rhombohedral KDyO2 [R-3m] was studied in optB86b-vdW, where its E_f equals -2.97 eV/atom. Ho5V2O12 [C2/m] was studied in r2SCAN+rVV10, where its E_f equals -3.61 eV/atom.